DFT results

Task: estimate the r2SCAN+rVV10 result for NiAs-type NiBi.
Answer: shear modulus 44 GPa and modulus of elasticity 115 GPa

Q: What does r²SCAN give for monoclinic Pd2GaSb (space group P21/c, monoclinic)?
A: The shear modulus is 37 GPa and the modulus of elasticity is 100 GPa.

Task: estimate the r²SCAN result for monoclinic VNi4Ge (space group C2/m, monoclinic).
Answer: shear modulus 75 GPa and modulus of elasticity 201 GPa

Task: estimate the r²SCAN result for Zr2CuAl5 (space group I4/mmm).
Answer: shear modulus 87 GPa and modulus of elasticity 209 GPa

Q: What does r²SCAN give for triclinic Fe4Ni3 (space group P-1, triclinic)?
A: The shear modulus is 61 GPa and the modulus of elasticity is 166 GPa.

Q: What does r²SCAN give for monoclinic Na2ZrGeO5 (space group P21/c, monoclinic)?
A: The shear modulus is 54 GPa and the modulus of elasticity is 137 GPa.

Q: What does GGA-PBEsol give for PdIn (space group Pm-3m)?
A: The shear modulus is 35 GPa and the modulus of elasticity is 96 GPa.

Q: What does r²SCAN give for tetragonal LaInO (space group P4/nmm, tetragonal)?
A: The shear modulus is 18 GPa and the modulus of elasticity is 48 GPa.